With DFT-r2SCAN, we obtain for a neutral Cd-on-Te antisite in Cd2SeTe in P3m1 (36-atom cell, from the pure elements) an energy of formation of 3.2 eV.
With DFT-r2SCAN, we obtain for LaAu7Zn5 in C2, #5 an a of 10.62 Å, a cell length b of 9.160 Å and a unit-cell edge length c of 5.259 Å.
Calculations on a (11-20)-oriented surface of strontium uranate (SrUO4) in R-3m, #166 (5.8 Å thin film) with DFT-HSE06 yield a surface formation energy of 0.9 J m⁻².
Calculations on S substituting for O (2-fold site) in PdHgRh2O6 in Cmmm, #65 (1 out of 18) with DFT-HSE06 yield a ΔE_sub of 1.1 eV.